Compound	Symmetry	Theory	Remark	Formation energy [eV per atom]
CaLa2TiO6	R3	r2SCAN	doubtful	-3.56
RuNiRh	I4mm	optB88-vdW	-	0.07
YSc₃Pt₄Sb₄	P4̄3m	PET-OMAD-S (machine-learned potential)	-	-1.19
Hf₂GeN₄	P3̄m1	SevenNet-0 (machine-learned potential)	-	-0.89
KNaTeCl₆	P312	r2SCAN	-	-1.38
MgP₂	I4₁22	PBEsol	-	-0.38
BaGa₃Al	I4mm	r2SCAN	-	-0.45
TiZr₂Si₂	P4/mbm	r²SCAN-L	-	-0.82
Cs₂NaLi₃F₆	C2	PBEsol	-	-2.77
Pt₃Ni₂Cu	P4/mmm	r2SCAN	doubtful	-0.14
BaCaPt2O6	Amm2	LDA	doubtful: it includes the strain energy of another functional's geometry	-1.89
TiPtSi	P6̄2m	r2SCAN	-	-1.03
CaAu₂InS₄	I4̄2m	PBEsol	-	-0.67
Cu₃S₂	R32	rSCAN	doubtful: it includes the strain energy of another functional's geometry	-0.23
K₂CdSnS₄	I4̄	r²SCAN+D3(BJ)-ATM	-	-1.08
Sr4As2BrI	R-3m	PBEsol	-	-1.59
Rb₃AuCl₂	Immm	SG4	-	-1.23
In3GaB2As6	P3m1	r2SCAN	-	-0.01
Ti2RhPtPb2	P-6m2	OFR2	-	-0.28
PbZn3Hg2S5Se	Cm	HSE06	-	-0.60
Al8PAs7	R3m	r2SCAN	-	-0.64
BeSnSb₂	I4̄2d	PET-OMAD-S (machine-learned potential)	-	0.03
Cs2MgSnTe4	I-42m	PBEsol	-	-0.76
LuScAu₂O₆	P2/m	SevenNet-0 (machine-learned potential)	-	-1.85